First-principles data

Task: estimate the r2SCAN+rVV10 result for a slab model of the orthorhombic Pca21 ZrO₂ (101) surface (free-standing, 12 cation layers) (bulk P ∥ c, clean slab, +/− faces set by P as cut) (remark: not checked against measurements; the film left that phase as it relaxed, and what it became depends on the search).
Answer: effective CN in cation plane 11, counted from the surface toward which the polarization points 6.6